First-principles data

Formula  Case  Theory  Remark  Result
N replacing O near the interface between an Al2O3 overlayer and Al0.25Ga0.75N(0001)  Al2O3/Al0.25Ga0.75N interface #2 (N-polar, (000-1)), 2.9 Å on the amorphous Al2O3 side, bonded to 3 Al  HSE06 hybrid DFT  one site in one model; includes a wider rearrangement of the stack; not converged with the cell's size; its depth differs with its charge; this method missed its lab check; includes rebonding  vertical level above valence band of Al0.25Ga0.75N (charge +3 to +2) 2.15 eV; relaxation energy after the vertical transition (charge +3 to +2) 1.67 eV; mass-weighted displacement ΔQ between the charge states (+3/+2) 5.3 amu^½ Å
non-crystalline In–Ga–Zn oxide with [In]:[Ga]:[Zn] = 1:3:2  H atom (of a hydroxyl; nearest O at 0.968 and 2.25 Å; its O has Ga at 1.88 Å (which has 5 O), In at 2.59 Å (6 O)) at interstitial H (charge +1; as a hydroxyl; nearest metals Ga at 2.4 Å, Zn at 2.6 Å, In at 3.0 Å, Ga at 3.1 Å and Zn at 3.3 Å)  LAK on r2SCAN geometries  such values missed their lab check, which had only other elements; a learned potential made the glass  quadrupole coupling C_Q of ²H 0.294 MHz; field-gradient asymmetry η 0.09